| Compound | Space group | Case | Functional | Result |
|---|---|---|---|---|
| Cu2InAlSe2S2 | C2 | - | AMSET without the carriers' screening of phonons (r2SCAN's bands fitted to HSE06's, with spin-orbit coupling) | fraction of electron scattering due to polar phonons in the pure crystal at 900 K 93 %; thermoelectric power factor (PF) anisotropy ratio, best/worst axis, with electron doping optimised for the best axis (AMSET, T = 900 K) 1.1; maximum n-type power factor along the best axis at 900 K (AMSET) 7.4 μW/(cm K²); electrical conductivity σ calculated with AMSET for 10¹⁹ cm⁻³ electron doping at 900 K 111 S/cm; μ_n from AMSET at 900 K and 10¹⁹ electrons/cm³ 69 cm²/(V s) |
| monoclinic SnSe5 | C2/m, monoclinic | - | AMSET without the carriers' screening of phonons (r2SCAN's bands fitted to HSE06's, with spin-orbit coupling) | fraction of electron scattering due to polar phonons in the pure crystal at 900 K 94 %; thermoelectric power factor (PF) anisotropy ratio, best/worst axis, with electron doping optimised for the best axis (AMSET, T = 900 K) 21.5; maximum n-type power factor along the best axis at 900 K (AMSET) 31.2 μW/(cm K²); electrical conductivity σ calculated with AMSET for 10¹⁹ cm⁻³ electron doping at 900 K 25 S/cm; μ_n from AMSET at 900 K and 10¹⁹ electrons/cm³ 15 cm²/(V s) |
| rhombohedral CaBiO3 | R3, rhombohedral | - | AMSET without the carriers' screening of phonons (r2SCAN's bands fitted to HSE06's, with spin-orbit coupling) | fraction of electron scattering due to polar phonons in the pure crystal at 900 K 92 %; thermoelectric power factor (PF) anisotropy ratio, best/worst axis, with electron doping optimised for the best axis (AMSET, T = 900 K) 1.4; maximum n-type power factor along the best axis at 900 K (AMSET) 0.5 μW/(cm K²); electrical conductivity σ calculated with AMSET for 10¹⁹ cm⁻³ electron doping at 900 K 0.00 S/cm; μ_n from AMSET at 900 K and 10¹⁹ electrons/cm³ 0.0 cm²/(V s) |
| monoclinic ScVO2(TeO3)2 | P2_1/c, monoclinic | - | AMSET without the carriers' screening of phonons (r2SCAN's bands fitted to HSE06's, with spin-orbit coupling) | fraction of electron scattering due to polar phonons in the pure crystal at 900 K 95 %; thermoelectric power factor (PF) anisotropy ratio, best/worst axis, with electron doping optimised for the best axis (AMSET, T = 900 K) 10.2; maximum n-type power factor along the best axis at 900 K (AMSET) 0.3 μW/(cm K²); electrical conductivity σ calculated with AMSET for 10¹⁹ cm⁻³ electron doping at 900 K 0.00 S/cm; μ_n from AMSET at 900 K and 10¹⁹ electrons/cm³ 0.0 cm²/(V s) |
| orthorhombic La3AlTe6 | Cmc2_1, orthorhombic | - | AMSET without the carriers' screening of phonons (r2SCAN's bands fitted to HSE06's, with spin-orbit coupling) | fraction of electron scattering due to polar phonons in the pure crystal at 900 K 96 %; thermoelectric power factor (PF) anisotropy ratio, best/worst axis, with electron doping optimised for the best axis (AMSET, T = 900 K) 4.0; maximum n-type power factor along the best axis at 900 K (AMSET) 8.6 μW/(cm K²); electrical conductivity σ calculated with AMSET for 10¹⁹ cm⁻³ electron doping at 900 K 10 S/cm; μ_n from AMSET at 900 K and 10¹⁹ electrons/cm³ 6 cm²/(V s) |
| tetragonal Sc2UO6 | P4_2/mnm, tetragonal | - | AMSET without the carriers' screening of phonons (r2SCAN's bands fitted to HSE06's, with spin-orbit coupling) | fraction of electron scattering due to polar phonons in the pure crystal at 900 K 89 %; thermoelectric power factor (PF) anisotropy ratio, best/worst axis, with electron doping optimised for the best axis (AMSET, T = 900 K) 1.7; maximum n-type power factor along the best axis at 900 K (AMSET) 0.1 μW/(cm K²); electrical conductivity σ calculated with AMSET for 10¹⁹ cm⁻³ electron doping at 900 K 0.00 S/cm; μ_n from AMSET at 900 K and 10¹⁹ electrons/cm³ 0.0 cm²/(V s) |
| monoclinic MgZn2Se3 | Cc, monoclinic | - | AMSET without the carriers' screening of phonons (r2SCAN's bands fitted to HSE06's, with spin-orbit coupling) | fraction of electron scattering due to polar phonons in the pure crystal at 900 K 96 %; thermoelectric power factor (PF) anisotropy ratio, best/worst axis, with electron doping optimised for the best axis (AMSET, T = 900 K) 1.0; maximum n-type power factor along the best axis at 900 K (AMSET) 4.5 μW/(cm K²); electrical conductivity σ calculated with AMSET for 10¹⁹ cm⁻³ electron doping at 900 K 83 S/cm; μ_n from AMSET at 900 K and 10¹⁹ electrons/cm³ 52 cm²/(V s) |
| pyrite-type MgSe2 | Pa-3 | - | AMSET without the carriers' screening of phonons (r2SCAN's bands fitted to HSE06's, with spin-orbit coupling) | fraction of electron scattering due to polar phonons in the pure crystal at 900 K 94 %; thermoelectric power factor (PF) anisotropy ratio, best/worst axis, with electron doping optimised for the best axis (AMSET, T = 900 K) 1.0; maximum n-type power factor along the best axis at 900 K (AMSET) 15.6 μW/(cm K²); electrical conductivity σ calculated with AMSET for 10¹⁹ cm⁻³ electron doping at 900 K 8 S/cm; μ_n from AMSET at 900 K and 10¹⁹ electrons/cm³ 5 cm²/(V s) |
| rhombohedral Ga3O3(AsO4) | R3m, rhombohedral | - | AMSET without the carriers' screening of phonons (r2SCAN's bands fitted to HSE06's, with spin-orbit coupling) | fraction of electron scattering due to polar phonons in the pure crystal at 900 K 97 %; thermoelectric power factor (PF) anisotropy ratio, best/worst axis, with electron doping optimised for the best axis (AMSET, T = 900 K) 1.0; maximum n-type power factor along the best axis at 900 K (AMSET) 2.3 μW/(cm K²); electrical conductivity σ calculated with AMSET for 10¹⁹ cm⁻³ electron doping at 900 K 19 S/cm; μ_n from AMSET at 900 K and 10¹⁹ electrons/cm³ 12 cm²/(V s) |
| Zn2InPN4 | Pmn21 | - | AMSET without the carriers' screening of phonons (r2SCAN's bands fitted to HSE06's, with spin-orbit coupling) | fraction of electron scattering due to polar phonons in the pure crystal at 900 K 95 %; thermoelectric power factor (PF) anisotropy ratio, best/worst axis, with electron doping optimised for the best axis (AMSET, T = 900 K) 1.4; maximum n-type power factor along the best axis at 900 K (AMSET) 4.9 μW/(cm K²); electrical conductivity σ calculated with AMSET for 10¹⁹ cm⁻³ electron doping at 900 K 41 S/cm; μ_n from AMSET at 900 K and 10¹⁹ electrons/cm³ 26 cm²/(V s) |
| rhombohedral ScIn3S6 | R3, rhombohedral | - | AMSET without the carriers' screening of phonons (r2SCAN's bands fitted to HSE06's, with spin-orbit coupling) | fraction of electron scattering due to polar phonons in the pure crystal at 900 K 97 %; thermoelectric power factor (PF) anisotropy ratio, best/worst axis, with electron doping optimised for the best axis (AMSET, T = 900 K) 6.5; maximum n-type power factor along the best axis at 900 K (AMSET) 7.1 μW/(cm K²); electrical conductivity σ calculated with AMSET for 10¹⁹ cm⁻³ electron doping at 900 K 22 S/cm; μ_n from AMSET at 900 K and 10¹⁹ electrons/cm³ 14 cm²/(V s) |
| trigonal In2Ga4O9 | P-3c1, trigonal | - | AMSET without the carriers' screening of phonons (r2SCAN's bands fitted to HSE06's, with spin-orbit coupling) | fraction of electron scattering due to polar phonons in the pure crystal at 900 K 98 %; thermoelectric power factor (PF) anisotropy ratio, best/worst axis, with electron doping optimised for the best axis (AMSET, T = 900 K) 1.2; maximum n-type power factor along the best axis at 900 K (AMSET) 3.1 μW/(cm K²); electrical conductivity σ calculated with AMSET for 10¹⁹ cm⁻³ electron doping at 900 K 34 S/cm; μ_n from AMSET at 900 K and 10¹⁹ electrons/cm³ 21 cm²/(V s) |
| Mg2CdZn2Se5 | Imm2 | - | AMSET without the carriers' screening of phonons (r2SCAN's bands fitted to HSE06's, with spin-orbit coupling) | fraction of electron scattering due to polar phonons in the pure crystal at 900 K 96 %; thermoelectric power factor (PF) anisotropy ratio, best/worst axis, with electron doping optimised for the best axis (AMSET, T = 900 K) 1.1; maximum n-type power factor along the best axis at 900 K (AMSET) 4.6 μW/(cm K²); electrical conductivity σ calculated with AMSET for 10¹⁹ cm⁻³ electron doping at 900 K 75 S/cm; μ_n from AMSET at 900 K and 10¹⁹ electrons/cm³ 47 cm²/(V s) |
| chalcopyrite BeSiSb2 | - | - | AMSET without the carriers' screening of phonons (r2SCAN's bands fitted to HSE06's, with spin-orbit coupling) | fraction of electron scattering due to polar phonons in the pure crystal at 900 K 76 %; thermoelectric power factor (PF) anisotropy ratio, best/worst axis, with electron doping optimised for the best axis (AMSET, T = 900 K) 1.1; maximum n-type power factor along the best axis at 900 K (AMSET) 83.1 μW/(cm K²); electrical conductivity σ calculated with AMSET for 10¹⁹ cm⁻³ electron doping at 900 K 264 S/cm; μ_n from AMSET at 900 K and 10¹⁹ electrons/cm³ 163 cm²/(V s) |
| triclinic AgZn3InS5 | P1, triclinic | - | AMSET without the carriers' screening of phonons (r2SCAN's bands fitted to HSE06's, with spin-orbit coupling) | fraction of electron scattering due to polar phonons in the pure crystal at 900 K 95 %; thermoelectric power factor (PF) anisotropy ratio, best/worst axis, with electron doping optimised for the best axis (AMSET, T = 900 K) 1.2; maximum n-type power factor along the best axis at 900 K (AMSET) 4.8 μW/(cm K²); electrical conductivity σ calculated with AMSET for 10¹⁹ cm⁻³ electron doping at 900 K 61 S/cm; μ_n from AMSET at 900 K and 10¹⁹ electrons/cm³ 38 cm²/(V s) |
| triclinic Tl2GeSe3 | P-1, triclinic | - | AMSET without the carriers' screening of phonons (r2SCAN's bands fitted to HSE06's, with spin-orbit coupling) | fraction of electron scattering due to polar phonons in the pure crystal at 900 K 92 %; thermoelectric power factor (PF) anisotropy ratio, best/worst axis, with electron doping optimised for the best axis (AMSET, T = 900 K) 2.4; maximum n-type power factor along the best axis at 900 K (AMSET) 7.5 μW/(cm K²); electrical conductivity σ calculated with AMSET for 10¹⁹ cm⁻³ electron doping at 900 K 5 S/cm; μ_n from AMSET at 900 K and 10¹⁹ electrons/cm³ 3 cm²/(V s) |
| orthorhombic CsZnAuSe2 | Cmme, orthorhombic | - | AMSET without the carriers' screening of phonons (r2SCAN's bands fitted to HSE06's, with spin-orbit coupling) | fraction of electron scattering due to polar phonons in the pure crystal at 900 K 96 %; thermoelectric power factor (PF) anisotropy ratio, best/worst axis, with electron doping optimised for the best axis (AMSET, T = 900 K) 2.8; maximum n-type power factor along the best axis at 900 K (AMSET) 14.2 μW/(cm K²); electrical conductivity σ calculated with AMSET for 10¹⁹ cm⁻³ electron doping at 900 K 12 S/cm; μ_n from AMSET at 900 K and 10¹⁹ electrons/cm³ 7 cm²/(V s) |
| monoclinic SrCa(O2)2 | C2, monoclinic | - | AMSET without the carriers' screening of phonons (r2SCAN's bands fitted to HSE06's, with spin-orbit coupling) | fraction of electron scattering due to polar phonons in the pure crystal at 900 K 98 %; thermoelectric power factor (PF) anisotropy ratio, best/worst axis, with electron doping optimised for the best axis (AMSET, T = 900 K) 6.5; maximum n-type power factor along the best axis at 900 K (AMSET) 7.6 μW/(cm K²); electrical conductivity σ calculated with AMSET for 10¹⁹ cm⁻³ electron doping at 900 K 2 S/cm; μ_n from AMSET at 900 K and 10¹⁹ electrons/cm³ 1 cm²/(V s) |
| lead-tin yellow type I (Pb2SnO4) | P4_2/mbc, tetragonal | - | AMSET without the carriers' screening of phonons (r2SCAN's bands fitted to HSE06's, with spin-orbit coupling) | fraction of electron scattering due to polar phonons in the pure crystal at 900 K 98 %; thermoelectric power factor (PF) anisotropy ratio, best/worst axis, with electron doping optimised for the best axis (AMSET, T = 900 K) 16.0; maximum n-type power factor along the best axis at 900 K (AMSET) 10.0 μW/(cm K²); electrical conductivity σ calculated with AMSET for 10¹⁹ cm⁻³ electron doping at 900 K 8 S/cm; μ_n from AMSET at 900 K and 10¹⁹ electrons/cm³ 5 cm²/(V s) |
| orthorhombic ZrSnSe4 | Imm2, orthorhombic | - | AMSET without the carriers' screening of phonons (r2SCAN's bands fitted to HSE06's, with spin-orbit coupling) | fraction of electron scattering due to polar phonons in the pure crystal at 900 K 80 %; thermoelectric power factor (PF) anisotropy ratio, best/worst axis, with electron doping optimised for the best axis (AMSET, T = 900 K) 219.0; maximum n-type power factor along the best axis at 900 K (AMSET) 76.3 μW/(cm K²); electrical conductivity σ calculated with AMSET for 10¹⁹ cm⁻³ electron doping at 900 K 14 S/cm; μ_n from AMSET at 900 K and 10¹⁹ electrons/cm³ 9 cm²/(V s) |
| orthorhombic Cd3Te2S | Cmc2_1, orthorhombic | temperature: 900, bands: hse06, carriers: electrons, doping: 19 | AMSET without the carriers' screening of phonons (r2SCAN's bands fitted to HSE06's, with spin-orbit coupling) | fraction of electron scattering due to polar phonons in the pure crystal at 900 K 94 %; intrinsic electron–polar-phonon scattering rate at 900 K 118.8 per ps; electrical conductivity σ calculated with AMSET for 10¹⁹ cm⁻³ electron doping at 900 K 127 S/cm; Seebeck coefficient calculated with AMSET at 900 K and an electron concentration of 10¹⁹ cm⁻³ -188 μV K⁻¹ |
| trigonal MoTeSe | P-3m1, trigonal | - | AMSET without the carriers' screening of phonons (r2SCAN's bands fitted to HSE06's, with spin-orbit coupling) | fraction of electron scattering due to polar phonons in the pure crystal at 900 K 67 %; thermoelectric power factor (PF) anisotropy ratio, best/worst axis, with electron doping optimised for the best axis (AMSET, T = 900 K) 1.9; maximum n-type power factor along the best axis at 900 K (AMSET) 85.3 μW/(cm K²); electrical conductivity σ calculated with AMSET for 10¹⁹ cm⁻³ electron doping at 900 K 47 S/cm; μ_n from AMSET at 900 K and 10¹⁹ electrons/cm³ 29 cm²/(V s) |
| hexagonal Y3CuSnSe7 | P6_3, hexagonal | - | AMSET without the carriers' screening of phonons (r2SCAN's bands fitted to HSE06's, with spin-orbit coupling) | fraction of electron scattering due to polar phonons in the pure crystal at 900 K 87 %; thermoelectric power factor (PF) anisotropy ratio, best/worst axis, with electron doping optimised for the best axis (AMSET, T = 900 K) 11.2; maximum n-type power factor along the best axis at 900 K (AMSET) 16.3 μW/(cm K²); electrical conductivity σ calculated with AMSET for 10¹⁹ cm⁻³ electron doping at 900 K 10 S/cm; μ_n from AMSET at 900 K and 10¹⁹ electrons/cm³ 6 cm²/(V s) |
| monoclinic ScNbO2(SeO3)2 | P2_1/c, monoclinic | - | AMSET without the carriers' screening of phonons (r2SCAN's bands fitted to HSE06's, with spin-orbit coupling) | fraction of electron scattering due to polar phonons in the pure crystal at 900 K 93 %; thermoelectric power factor (PF) anisotropy ratio, best/worst axis, with electron doping optimised for the best axis (AMSET, T = 900 K) 6.1; maximum n-type power factor along the best axis at 900 K (AMSET) 0.3 μW/(cm K²); electrical conductivity σ calculated with AMSET for 10¹⁹ cm⁻³ electron doping at 900 K 0.00 S/cm; μ_n from AMSET at 900 K and 10¹⁹ electrons/cm³ 0.0 cm²/(V s) |
| monoclinic Mg5ZnO6 | C2/m, monoclinic | - | AMSET without the carriers' screening of phonons (r2SCAN's bands fitted to HSE06's, with spin-orbit coupling) | fraction of electron scattering due to polar phonons in the pure crystal at 900 K 99 %; thermoelectric power factor (PF) anisotropy ratio, best/worst axis, with electron doping optimised for the best axis (AMSET, T = 900 K) 1.0; maximum n-type power factor along the best axis at 900 K (AMSET) 2.1 μW/(cm K²); electrical conductivity σ calculated with AMSET for 10¹⁹ cm⁻³ electron doping at 900 K 16 S/cm; μ_n from AMSET at 900 K and 10¹⁹ electrons/cm³ 10 cm²/(V s) |
| Ga2MoO6 | P42/mnm | - | AMSET without the carriers' screening of phonons (r2SCAN's bands fitted to HSE06's, with spin-orbit coupling) | fraction of electron scattering due to polar phonons in the pure crystal at 900 K 99 %; thermoelectric power factor (PF) anisotropy ratio, best/worst axis, with electron doping optimised for the best axis (AMSET, T = 900 K) 4.2; maximum n-type power factor along the best axis at 900 K (AMSET) 5.6 μW/(cm K²); electrical conductivity σ calculated with AMSET for 10¹⁹ cm⁻³ electron doping at 900 K 6 S/cm; μ_n from AMSET at 900 K and 10¹⁹ electrons/cm³ 4 cm²/(V s) |
| rhombohedral Cd2SeS | R3m, rhombohedral | - | AMSET without the carriers' screening of phonons (r2SCAN's bands fitted to HSE06's, with spin-orbit coupling) | fraction of electron scattering due to polar phonons in the pure crystal at 900 K 95 %; thermoelectric power factor (PF) anisotropy ratio, best/worst axis, with electron doping optimised for the best axis (AMSET, T = 900 K) 1.0; maximum n-type power factor along the best axis at 900 K (AMSET) 4.4 μW/(cm K²); electrical conductivity σ calculated with AMSET for 10¹⁹ cm⁻³ electron doping at 900 K 91 S/cm; μ_n from AMSET at 900 K and 10¹⁹ electrons/cm³ 57 cm²/(V s) |
| tetragonal Mg2PbGeP4 | I-4, tetragonal | - | AMSET without the carriers' screening of phonons (r2SCAN's bands fitted to HSE06's, with spin-orbit coupling) | fraction of electron scattering due to polar phonons in the pure crystal at 900 K 93 %; thermoelectric power factor (PF) anisotropy ratio, best/worst axis, with electron doping optimised for the best axis (AMSET, T = 900 K) 1.7; maximum n-type power factor along the best axis at 900 K (AMSET) 18.0 μW/(cm K²); electrical conductivity σ calculated with AMSET for 10¹⁹ cm⁻³ electron doping at 900 K 42 S/cm; μ_n from AMSET at 900 K and 10¹⁹ electrons/cm³ 26 cm²/(V s) |
| BaU2O7 | I41/amd | - | AMSET without the carriers' screening of phonons (r2SCAN's bands fitted to HSE06's, with spin-orbit coupling) | fraction of electron scattering due to polar phonons in the pure crystal at 900 K 100 %; thermoelectric power factor (PF) anisotropy ratio, best/worst axis, with electron doping optimised for the best axis (AMSET, T = 900 K) 8.5; maximum n-type power factor along the best axis at 900 K (AMSET) 0.9 μW/(cm K²); electrical conductivity σ calculated with AMSET for 10¹⁹ cm⁻³ electron doping at 900 K 0.00 S/cm; μ_n from AMSET at 900 K and 10¹⁹ electrons/cm³ 0.0 cm²/(V s) |
| chalcopyrite BeGeP2 | - | - | AMSET without the carriers' screening of phonons (r2SCAN's bands fitted to HSE06's, with spin-orbit coupling) | fraction of electron scattering due to polar phonons in the pure crystal at 900 K 91 %; thermoelectric power factor (PF) anisotropy ratio, best/worst axis, with electron doping optimised for the best axis (AMSET, T = 900 K) 1.1; maximum n-type power factor along the best axis at 900 K (AMSET) 73.5 μW/(cm K²); electrical conductivity σ calculated with AMSET for 10¹⁹ cm⁻³ electron doping at 900 K 97 S/cm; μ_n from AMSET at 900 K and 10¹⁹ electrons/cm³ 60 cm²/(V s) |
| chalcopyrite lithium gallium telluride | - | - | AMSET without the carriers' screening of phonons (r2SCAN's bands fitted to HSE06's, with spin-orbit coupling) | fraction of electron scattering due to polar phonons in the pure crystal at 900 K 86 %; thermoelectric power factor (PF) anisotropy ratio, best/worst axis, with electron doping optimised for the best axis (AMSET, T = 900 K) 1.7; maximum n-type power factor along the best axis at 900 K (AMSET) 17.0 μW/(cm K²); electrical conductivity σ calculated with AMSET for 10¹⁹ cm⁻³ electron doping at 900 K 9 S/cm; μ_n from AMSET at 900 K and 10¹⁹ electrons/cm³ 6 cm²/(V s) |
| orthorhombic lanthanum indate | - | - | AMSET without the carriers' screening of phonons (r2SCAN's bands fitted to HSE06's, with spin-orbit coupling) | fraction of electron scattering due to polar phonons in the pure crystal at 900 K 97 %; thermoelectric power factor (PF) anisotropy ratio, best/worst axis, with electron doping optimised for the best axis (AMSET, T = 900 K) 1.2; maximum n-type power factor along the best axis at 900 K (AMSET) 2.5 μW/(cm K²); electrical conductivity σ calculated with AMSET for 10¹⁹ cm⁻³ electron doping at 900 K 11 S/cm; μ_n from AMSET at 900 K and 10¹⁹ electrons/cm³ 7 cm²/(V s) |